Formula; Symmetry; System; Method; Remark; Result
ZrO2; Pca21; interstitial Ag; DFT (r2SCAN); this charge state isn't settled; Bader charge of the Ag atom (defect charge -3) -0.24 e
bixbyite indium oxide; Ia-3, cubic; silver atom occupying an indium lattice site, Wyckoff position 24d, coordinated by 6 O at an average distance of 2.19 Å; DFT (r2SCAN); -; "Bader charge of the Ag atom (defect charge +2) 1.47 e; Bader charge of the Ag atom (defect charge +1) 1.34 e; Bader charge of the Ag atom (defect charge 0) 1.21 e; Bader charge of the Ag atom (defect charge -1) 0.99 e"
alpha-germanium telluride; -; silver atom occupying a germanium lattice site; r²SCAN+rVV10; -; Bader charge of the Ag atom (defect charge -1) 0.19 e
rutile titanium dioxide; P4_2/mnm, tetragonal; silver interstitial; DFT (r2SCAN); the guest may have taken a host atom's site; "Bader charge of the Ag atom (defect charge +2) 1.06 e; Bader charge of the Ag atom (defect charge +1) 0.77 e"
AgCl(100); -; top Ag atom (originally bonded to 4 Cl) carrying 2 PMe3, cell area 1.81 nm²; r²SCAN+rVV10; "a state is an ion pair, not a neutral adsorbed molecule; a state may be metastable; the whole slab distorted, so it may not be the real surface"; "Bader charge of the Ag atom 0.21 e; total Bader charge of the ligands 0.63 e; outward displacement of the Ag atom 2.83 Å; number of the Ag atom's remaining bonds to the surface 0.0"
ordered In0.125Al0.875N; Cm, monoclinic; silver interstitial, chemically ordered alloy; DFT (r2SCAN); -; Bader charge of the Ag atom (defect charge +1) 0.13 e
Si2ON2 (disilicon dinitride oxide); Cmc2_1, orthorhombic; silver interstitial; DFT (r2SCAN); -; "Bader charge of the Ag atom (defect charge +1) 0.62 e; Bader charge of the Ag atom (defect charge -1) -0.30 e"
alpha-silicon nitride; P31c, trigonal; silver atom occupying a silicon lattice site, Wyckoff 6c, CN = 4 (N), d_avg = 1.74 Å; DFT (r2SCAN); -; "Bader charge of the Ag atom (defect charge -2) 0.72 e; Bader charge of the Ag atom (defect charge -3) 0.48 e"